Calculated properties

- Pd4AuCu in P4/mmm, (101) surface, 10.7 Å film: LDA (remark: doubtful: it includes the strain energy of another functional's geometry) surface energy 2.02 J/m²
- TaNiSi in R-3m, No. 166, (10-11) surface, 9.9 Å slab: MS-PBEl (remark: doubtful: it includes the strain energy of another functional's geometry) surface energy 2.30 J/m²
- Ca4PdIn in C2/c, (110) surface, 14.5 Å film: vdW-DF2 (remark: doubtful: it includes the strain energy of another functional's geometry) surface energy 0.63 J/m²
- Nb4NiAs in P4/mcc, (101) surface, 7.8 Å film: MACE-MPA-0 (machine-learned potential) surface energy 1.92 J/m²
- rubidium metavanadate (RbVO3) in Pbcm, No. 57, (010) surface, 11.3 Å slab: mBEEF (remark: doubtful: it includes the strain energy of another functional's geometry) surface energy 0.25 J/m²
- HfZrN2 in C2/m, (010) surface, 6.3 Å film: GGA-PBEsol surface energy 2.79 J/m²
- MoAl2 in Cmcm, No. 63, (001) surface, 9.2 Å slab: HISS (remark: doubtful: it includes the strain energy of another functional's geometry) surface energy 2.60 J/m²
- Sc3Ir2Co in Cmmm, No. 65, (010) surface, 13.4 Å slab: GGA-PBEsol surface energy 2.04 J/m²